Simulation summary

We ran HSE06+D3 on C4H6O2 in Fdd2 (at 2 GPa) and found that its calculated E$_{gap}$ is 6.21 eV.

When CsCa2BiO5 in Immm is calculated with HSE06+BSE, the binding energy E$_b$ of the lowest-energy direct exciton is 0.890 eV and the excitation energy of the lowest-lying bright excitonic state is 2.564 eV.